First-principles data

Task: estimate the hybrid DFT (HSE06) result for Hᵢ-Fᵢ in GaN (charge +1, spin 1/2, about C1 symmetry, nucleus: Ga with 4 N at 1.90 to 1.94 Å, 1.9 Å from the atom with the most spin) (remark: a lower, rearranged state exists).
Answer: quadrupole coupling eQVzz/h of ⁶⁹Ga 28.7 MHz, field-gradient asymmetry η 0.04, net spin on the atom (in its Voronoi cell) -0.003 electrons, net s spin on the atom (in its PAW sphere) -0.005 electrons, net p spin on the atom (in its PAW sphere) -0.011 electrons and net d spin on the atom (in its PAW sphere) 0.010 electrons